Calculated properties

Compound & Symmetry & System & Functional & Remark & Result \\
\hline
Pd2CuSn4 & R-3m & +2% biaxial strain in the (11-20) plane & r2SCAN+SOC & - & DOS near E_F (about ±0.2 eV) 0.363 states/eV per atom \\
InAl₂N₂Sb & P3m1, no. 156 & - & HSE06 & - & DOS near E_F (about ±0.2 eV) 0.151 states/eV per atom \\
ZnTi2Te4 & C2/m & - & HSEsol+SOC & - & DOS near E_F (about ±0.2 eV) 0.547 states/eV per atom \\
YCuZnGe2 & I4mm & - & OFR2 & - & DOS near E_F (about ±0.2 eV) 0.287 states/eV per atom \\
Ti₃Ta₃Si₄ & Amm2, no. 38 & - & MS1 & - & DOS near E_F (about ±0.2 eV) 0.313 states/eV per atom \\
La₅YSe₄ & I4/m, no. 87 & - & PBEsol & - & DOS near E_F (about ±0.2 eV) 0.988 states/eV per atom \\
Ta₅Ti₃ & Im3̄m, no. 229 & constrained to the Ta₅W₃ lattice & r2SCAN-L & - & DOS near E_F (about ±0.2 eV) 1.758 states/eV per atom \\
HfPd & P4/nmm, no. 129 & - & optB88-vdW & - & DOS near E_F (about ±0.2 eV) 0.829 states/eV per atom; mean magnitude of the group velocity on the Fermi surface 2.589 10⁵ m/s \\
Ag₄Mg₅Tl & P4/mmm, no. 123 & - & SCAN+rVV10 & - & DOS near E_F (about ±0.2 eV) 0.265 states/eV per atom \\
TaRuCuPt & Pmmm, no. 47 & - & LDA & - & DOS near E_F (about ±0.2 eV) 0.193 states/eV per atom; mean magnitude of the group velocity on the Fermi surface 4.988 10⁵ m/s \\
Hf₃GeO & Cmcm, no. 63 & - & LDA (VWN) & - & DOS near E_F (about ±0.2 eV) 0.310 states/eV per atom \\
SrCu₂Si₂ & I4/mmm, no. 139 & at a pressure of 16 GPa & r2SCAN & - & DOS near E_F (about ±0.2 eV) 0.280 states/eV per atom \\
Ba₃Ga₂Ge₂ & Immm, no. 71 & - & OFR2 & - & DOS near E_F (about ±0.2 eV) 0.360 states/eV per atom \\
ordered Pb₃Si₀.₅Ge₀.₅O & P4/mmm, no. 123 & - & PBEsol & doubtful & DOS near E_F (about ±0.2 eV) 0.193 states/eV per atom \\
CoNi6Sb & P4/mmm & +1% biaxial strain in the (110) plane, other dimensions held & r2SCAN & - & DOS near E_F (about ±0.2 eV) 0.931 states/eV per atom; degree of spin polarisation around E_F -64.32 %; largest on-site spin moment 2.098 μB; ΔE vs. the undeformed cell 2.898 meV/atom; ⟨σ_∥⟩ (tension positive) 4.226 GPa \\
Pb₂TeSe₆ & P3̄1m, no. 162 & - & rev-vdW-DF2 & - & DOS near E_F (about ±0.2 eV) 0.578 states/eV per atom \\
ZrVCu₂Ga₄ & P4mm, no. 99 & -3% [100] uniaxial strain & PBEsol & - & DOS near E_F (about ±0.2 eV) 0.551 states/eV per atom; ΔE vs. the undeformed cell 6.149 meV/atom; tension-positive uniaxial stress -4.311 GPa \\
C15 ScIr₂ & Fd3̄m, no. 227 & constrained to the UIr₂ lattice & r2SCAN+SOC & - & DOS near E_F (about ±0.2 eV) 0.723 states/eV per atom \\
W₄Mo₃ & R3̄m, no. 166 & - & r2SCAN & - & DOS near E_F (about ±0.2 eV) 0.464 states/eV per atom \\
1T''-VTe₂ & C2/m, no. 12 & shear strain of +3.6% between the [100] and [010] directions & r2SCAN+D3(BJ) & - & DOS near E_F (about ±0.2 eV) 0.504 states/eV per atom; ΔE vs. the undeformed cell 3.172 meV/atom; shear stress τ 1.155 GPa \\
Sr₂NiTaO₆ & Fm3̄m, no. 225 & - & PBEsol+SOC & - & DOS near E_F (about ±0.2 eV) 0.151 states/eV per atom; largest on-site spin moment 0.813 μB; largest magnitude of the atomic orbital moment μ_L 0.076 μB \\
LaAgZn₂ & Fm3̄m, no. 225 & constrained to the ZrAgZn₂ lattice & HSE06 & - & DOS near E_F (about ±0.2 eV) 0.227 states/eV per atom; mean magnitude of the group velocity on the Fermi surface 6.204 10⁵ m/s \\
rutile VO2 & P42/mnm & +2.4% uniaxial strain along [110], other dimensions held & r2SCAN & - & DOS near E_F (about ±0.2 eV) 0.473 states/eV per atom; degree of spin polarisation around E_F 100 %; largest on-site spin moment 1.172 μB; ΔE vs. the undeformed cell 8.118 meV/atom; tension-positive uniaxial stress 11.02 GPa \\
TaSi₄C₅ & P3m1, no. 156 & - & GFN1-xTB (tight binding) & - & DOS near E_F (about ±0.2 eV) 0.318 states/eV per atom \\
Ca₂PdAu₃In₂ & P3m1, no. 156 & -1% (0001) biaxial strain & r2SCAN & - & DOS near E_F (about ±0.2 eV) 0.456 states/eV per atom; ΔE vs. the undeformed cell 2.021 meV/atom; ⟨σ_∥⟩ (tension positive) -1.617 GPa \\
ordered LaRuSn₀.₅Si₀.₅ & P4mm, no. 99 & - & PBEsol & - & DOS near E_F (about ±0.2 eV) 0.810 states/eV per atom \\
ordered Ga₀.₅In₀.₅As₀.₇₅Sb₀.₂₅ & P3m1, no. 156 & - & rSCAN & - & DOS near E_F (about ±0.2 eV) 0.022 states/eV per atom \\
Lu₄FeMg₃ & P4/mmm, no. 123 & constrained to the Lu₄FeZn₃ lattice & GAM & - & DOS near E_F (about ±0.2 eV) 0.872 states/eV per atom \\
Sn7C3 & Cm & - & r2SCAN & doubtful & DOS near E_F (about ±0.2 eV) 0.186 states/eV per atom \\
CrHf₂NbN₄ & I4̄m2, no. 119 & - & PBEsol & - & DOS near E_F (about ±0.2 eV) 0.418 states/eV per atom; degree of spin polarisation around E_F 22.27 %; largest on-site spin moment 2.643 μB \\
γ-La & - & - & vdW-DF2 & - & DOS near E_F (about ±0.2 eV) 3.216 states/eV per atom; mean magnitude of the group velocity on the Fermi surface 2.562 10⁵ m/s \\
Au₂Al₂C₃ & R3m, no. 160 & at a pressure of 4.5 GPa & r2SCAN+D4 & - & DOS near E_F (about ±0.2 eV) 0.373 states/eV per atom \\